the gas-phase reaction ZnCl(NHEt) → ZnCl(NH2) + C2H4
functional: PBE0-D3(BJ)
remark: not checked against measurements
enthalpy of activation, ΔH‡, at T = 298 K for one step: 256.3 kJ mol⁻¹
ΔS‡ (298 K, 1 bar), one step: -5 J/(mol K)

ligand-exchange pathway from Ta(CH3)3Cl2 + SiH2Cl2 to Ta(CH3)2Cl3 + SiH2ClCH3 in the gas phase
functional: ωB97M-V//ωB97X-D3(BJ)
remark: not checked against measurements
activation enthalpy at 298 K relative to the separated reactants on the singlet surface: 133.6 kJ mol⁻¹

the gas-phase reaction Si5H12 + HF → Si(SiH3)3F + SiH4
functional: ωB97M-V//PBE0-D3(BJ)
remark: not checked against measurements; the barrier from the reactants' complex may be much higher
one-step activation enthalpy at 298 K relative to the separated reactants: 159.8 kJ mol⁻¹
one-step Gibbs free energy barrier at 298 K and 1 bar relative to the separated reactants: 198 kJ mol⁻¹
one-step Gibbs free energy barrier at 500 K and 1 bar relative to the separated reactants: 222 kJ mol⁻¹
one-step Gibbs free energy barrier at 700 K and 1 bar relative to the separated reactants: 245 kJ mol⁻¹

the gas-phase reaction SbEt3 + HF → SbEt2F + C2H6
functional: ωB97M(2)//PBE0-D3(BJ)
remark: not checked against measurements; the barrier from the reactants' complex may be much higher
one-step activation enthalpy at 298 K relative to the separated reactants: 132.7 kJ mol⁻¹

the gas-phase reaction Hf(MeCp)2(CH3)2 + cyclo[CH2SiH2CH2SiH2] → Hf(CH2SiH2CH2SiH2CH3)(MeCp)2(CH3), second reactant: a molecular model of a carbosilane ring of two Si; surface modeled: a low-k organosilicate
functional: ωB97M-V//ωB97X-D3(BJ)
remark: not checked against measurements; another of the model's groups binds in the highest saddle, which may lie too low
activation enthalpy at 298 K relative to the separated reactants on the singlet surface: 151.1 kJ mol⁻¹

the gas-phase oxidative addition Rh(CH2CHCH2)(CO)2 + HCl → RhH(CH2CHCH2)Cl(CO)2
functional: r²SCAN-D4//ωB97X-D3(BJ)
remark: the same calculation in ωB97M-V missed its lab check on activation energies
activation enthalpy at 298 K relative to the separated reactants on the singlet surface: 32.5 kJ mol⁻¹

gas-phase protolysis ScCp3 + HCOOH → Sc(HCOO)Cp2 + CpH
functional: PBE0-D3(BJ)//ωB97X-D3(BJ)
remark: the same calculation in ωB97M-V missed its lab check on activation energies
activation enthalpy at 298 K relative to the separated reactants on the singlet surface: -60.2 kJ mol⁻¹

gas-phase reaction SnCl3(OiPr) → SnCl3(OH) + propene
functional: PBE0-D3(BJ)
remark: not checked against measurements
enthalpy of activation, ΔH‡, at T = 298 K for one step: 221.2 kJ mol⁻¹
ΔS‡ (298 K, 1 bar), one step: 11 J/(mol K)